Simulation summary

Ag4SiGeS6 in P21 by DFT-PBEsol (remark: doubtful: the cell and its end members may not have kept one structure) => E_mix (ref. Ag₂SiS₃ and Ag₂GeS₃, both P21/c) 1.104 meV/atom